Calculated properties

When ordered WS₁.₅Se₀.₅ [#156] (at the lattice parameters of Ge₂S₃Se) is calculated with rSCAN, the DOS within ~0.4 eV of EF is 0.449 states/eV per atom.

We ran r2SCAN+rVV10 on ordered Si₃.₅Ge₀.₅C₃ [#160] (P = 1.5 GPa) and found that its DOS within ~0.4 eV of EF is 0.112 states/eV per atom.

When RuIr3O8 [R-3] (+3% biaxial strain in the (11-20) plane) is calculated with PW91 (remark: doubtful), the DOS within ~0.4 eV of EF is 0.629 states/eV per atom.

When Ba₂Fe₃LaO₉ [#164] (+2% [11-20] uniaxial strain, lateral dimensions fixed) is calculated with DFT (LDA), the DOS within ~0.4 eV of EF is 0.342 states/eV per atom, the spin polarization near the Fermi level is -48.08 %, the maximum spin magnetic moment on a single atom is 2.616 Bohr magnetons, the strain energy Es is 4.309 meV/atom and the σ (uniaxial, tension positive) is 6.429 GPa.

When HfO₈Ti₂W [#25] (+1.5% isotropic strain within the (001) plane) is calculated with DFT-r2SCAN, the DOS within ~0.4 eV of EF is 0.142 states/eV per atom.

When N₆NbTa₅ [#146] (P = 3 GPa) is calculated with DFT-PBE, the DOS within ~0.4 eV of EF is 0.253 states/eV per atom.

We ran DFT (LDA) on ordered ZrS₀.₇₅SeTe₀.₂₅ [#8] and found that its DOS within ~0.4 eV of EF is 0.410 states/eV per atom.

We ran DFT-PBE on As₂CaCoPd [#115] and found that its DOS within ~0.4 eV of EF is 0.651 states/eV per atom and its maximum spin magnetic moment on a single atom is 1.304 Bohr magnetons.

We ran DFT-r2SCAN on NbMo2WS8 [P-6m2] (remark: doubtful) and found that its DOS within ~0.4 eV of EF is 0.182 states/eV per atom.

We ran DFT (LDA) on ordered GeS₁.₅Te₀.₂₅Se₀.₂₅ [#6] and found that its DOS within ~0.4 eV of EF is 0.228 states/eV per atom.

When CoNiSb6 [C2/m] (+2% biaxial strain in the (001) plane, other dimensions held) is calculated with DFT-PBE, the DOS within ~0.4 eV of EF is 0.425 states/eV per atom, the strain energy Es is 10.44 meV/atom and the direction-averaged in-plane stress σip (positive for tension) is 3.321 GPa.

When MnCuAlSn [P4mm] is calculated with DFT-PBEsol, the DOS within ~0.4 eV of EF is 0.600 states/eV per atom and the maximum spin magnetic moment on a single atom is 2.441 Bohr magnetons.